First-principles data

| Formula | Theory | Remark | Result |
|---|---|---|---|
| P4/mmm TiAl(110) on Pa-3 CoS2(100) | r2SCAN+rVV10 | - | work of separation 2.84 J/m²; shortest distance across 2.30 Å; contact potential -0.549 eV |
| P-3m1 Ta2C(0001) on Fm-3m Co2MnSi(111) | r2SCAN+rVV10 | - | work of separation 4.99 J/m²; shortest distance across 2.30 Å; contact potential 1.17 eV |
| Fm-3m YSe(100) on Fm-3m NdSe(100) | r2SCAN+rVV10 | - | work of separation 1.49 J/m²; shortest distance across 2.85 Å; contact potential -0.0800 eV |
| K3P(0001) with a cubic HfO2(111) overlayer | r2SCAN+rVV10 | - | work of separation 0.338 J/m²; shortest distance across 2.72 Å; interface dipole 0.682 eV |
| P6/mmm YSi2(11-20) on P-4m2 InGaSb2(100) [zincblende (110)], fit 3 | r2SCAN+rVV10 | this method failed a lab check: work of separation | work of separation 0.586 J/m² |
| InSe(0001) [P6_3/mmc] with a LaCd(110) overlayer, fit 2 | r2SCAN+rVV10 | this method failed a lab check: work of separation | work of separation 1.29 J/m² |
| ZnSiN2(120) with a ScAlN2(100) [wurtzite (11-20)] overlayer | r2SCAN+rVV10 | - | work of separation 2.13 J/m²; shortest distance across 1.72 Å; interface dipole -1.23 eV |
| Ge(111) with a PrNbO4(22-1) overlayer | r2SCAN+rVV10 | - | work of separation 1.25 J/m²; shortest distance across 1.87 Å; interface dipole -1.43 eV |
| t-HfO2(100) with a ZnTe(110) overlayer | r2SCAN+rVV10 | - | work of separation 0.621 J/m²; shortest distance across 1.96 Å; interface dipole 1.09 eV |
| Ru(0001) with a VIr3(111) overlayer | r2SCAN+rVV10 | - | work of separation 6.25 J/m²; shortest distance across 2.64 Å; contact potential 0.332 eV |
| PdHg(110) with a tetragonal MoO2(100) overlayer, fit 3 | r2SCAN+rVV10 | - | work of separation 0.607 J/m²; shortest distance across 2.31 Å; contact potential 1.13 eV |
| Fm-3m VH2(111) on 4H SiC(10-10) | r2SCAN+rVV10 | this method failed a lab check: work of separation | work of separation 2.65 J/m² |